Simulation summary

GGA-PBEsol predicts that monoclinic Ir2AsO6 (C2/m) has a modulus of elasticity in shear of 87 GPa and a Young's modulus of 216 GPa.
r²SCAN gives monoclinic Cd31MoO16Te16 (C2) a modulus of elasticity in shear of 15 GPa and a Young's modulus of 40 GPa.